crystal; symmetry; case; method; remark; result
NiAl; Pmmn; (001) surface, 10.2 Å film; PW91; doubtful: it includes the strain energy of another functional's geometry; surface energy γ 1.16 J/m²
LaIrSi3 (lanthanum iridium silicide); I4mm; (100) slab, 6.4 Å film; PBEsol; -; "mean distance to the closest neighbouring atom 2.513 Å; distance between the top and bottom atomic planes of the slab 4.381 Å; closest atom–atom distance 2.308 Å"
fcc Ni; -; Zn on a lattice site (ZnNi), 1 in 27; PBE; -; "density of states within about 0.4 eV of the Fermi energy 1.499 states/eV per atom; DOS spin polarization near EF -65.46 %; cell spin magnetic moment 15.61 μB; highest spin moment of any atom 0.660 μB"
Sc2VN3 (scandium vanadium nitride); P-3m1; -; PBE; -; atomic volume 10.4 A^3/atom
W4Cr; R-3m; (0001) surface, 13.5 Å film; PBE; -; surface energy γ 3.69 J/m²
antiperovskite Sr3PbO; -; -; MACE-MPA-0 (machine-learned potential); -; "G_VRH 33.66 GPa; Young's modulus (Voigt–Reuss–Hill average) 80.70 GPa; stiffness matrix element C11 81.31 GPa; stiffness matrix element C12 26.30 GPa; stiffness matrix element C44 38.53 GPa; Poisson's ratio νH in the Hill approximation 0.199"
GeBiSbTe4; R3m; 2D form, 2 layers; r2SCAN+rVV10; doubtful; electron affinity χ 4.26 eV
Pt2Ge (platinum germanide); I4/mmm; -; PBE; -; "lattice parameter a 3.996 Å; c-axis lattice parameter 6.419 Å; density ρ 14.99 g/cm^3; mean distance to the closest neighbouring atom 2.563 Å; avg. distance from Ge to its 8 NNs 2.563 Å"
Pb4SnSeTe4(100); Imm2; 4.6 Å film; PBE; -; electron affinity χ 3.59 eV
ordered Hf0.5Ti1.5N; Amm2; -; PET-OMAD-S (machine-learned potential); -; lowest zone-centre optic mode frequency (negative when imaginary) 94.42 1/cm
ordered Sn0.25Ge0.5625Si0.1875; P3m1; -; MACE-MPA-0 (machine-learned potential); -; "G_VRH 29.09 GPa; Young's modulus (Voigt–Reuss–Hill average) 75.76 GPa; stiffness matrix element C11 103.2 GPa; stiffness matrix element C12 46.60 GPa; stiffness matrix element C13 38.28 GPa; stiffness matrix element C33 122.3 GPa"
orthorhombic ZnSiN2; -; -; LDA; doubtful: it includes the strain energy of another functional's geometry; enthalpy of formation -1.30 eV/atom
BeSiP2(11-20); R3m; 10.8 Å film; PET-OMat-S (machine-learned potential); -; surface energy γ 0.93 J/m²
Si2CO2; I-4m2; -; PBE+D3(BJ); -; atomic volume 10.7 A^3/atom
zinc-blende MgSe(110); -; 6.3 Å film; PBEsol+D3; -; ionization potential (IP) 6.04 eV
A-type Y2O3; -; N substituting for O (NO) (6-fold site), 11.1% N; r2SCAN; -; "lattice parameter a 3.674 Å; c-axis lattice parameter 5.855 Å; average of the 6 shortest interatomic distances from the doping site 2.594 Å; relative change in volume per atom 1.073 %"
cubic SrF2(110); Fm-3m; 10.2 Å film; PBEsol; -; calculated VBM–CBM gap 5.60 eV
ordered InP0.25As0.5Sb0.25; R3m; neutral P monovacancy (VP), 32-atom cell, from the pure elements; PBE+D3(BJ); doubtful: it includes the strain energy of another functional's geometry; E_form 1.66 eV
PdNiBi2; P-3m1; -; PET-OMat-S (machine-learned potential); -; bulk elastic modulus 88 GPa
RuTi intermetallic; -; (110) slab, about 9 Å thick; PBE; -; density of states within about 0.2 eV of the Fermi energy 0.725 states/eV per atom
ordered Sn0.5Si0.5O2(010); P21212; 4.9 Å film; r2SCAN+rVV10; doubtful: it includes the strain energy of another functional's geometry; surface energy γ 1.13 J/m²
PtCu2 intermetallic; I4/mmm; (001) slab, 9.8 Å film; PBEsol; -; "mean distance to the closest neighbouring atom 2.536 Å; distance between the top and bottom atomic planes of the slab 8.336 Å; closest atom–atom distance 2.470 Å"
NaLuO2 (sodium lutetium oxide); I41/amd; (001) slab, 7.5 Å film; PBE; -; ionization potential (IP) 4.38 eV
ordered AlAs0.25Sb0.75; Amm2; -; PBE0; -; calculated VBM–CBM gap 1.92 eV
SrCeO3; P3m1; neutral Sr vacancy, 45-atom cell; PBE; -; "calculated largest eigenvalue gap in the neighborhood of the Fermi level 1.709 eV; calculated energy of the lowest unoccupied state relative to the highest occupied state 0.000 eV"
InTe; R3m; sheet, 1 layer; vdW-DF-cx; doubtful; average electron effective mass 0.15 m_e
ordered Al0.6In0.4As0.6Sb0.4; Cm; -; PBEsol; -; enthalpy of formation -0.21 eV/atom
ordered Pb2Mo0.5W0.5O5; Cm; -; r2SCAN; -; "reciprocal of the direction-averaged inverse hole effective mass 1.952 m_e; E_mix (ref. Pb2MoO5 and Pb2WO5, both C2/m) 0.079 meV per atom"
AgY intermetallic; Pm-3m; (110) slab, 15.2 Å film; r2SCAN; -; surface energy γ 1.08 J/m²
In3Al3P2Sb4; P3m1; N substituting for P (NP) (next to 4 In), 1 in 6; HSE06; doubtful: the step to a band edge, which was taken from another method's bands, may not hold here; calculated energy of the lowest unoccupied state relative to the highest occupied state 0.000 eV
Ga2AlP3; P3m1; (11-20) surface, 5.8 Å film; WC; -; electron affinity χ 4.94 eV
Ag9InGaBi; P3; -; PBE; -; density of states within about 0.4 eV of the Fermi energy 0.308 states/eV per atom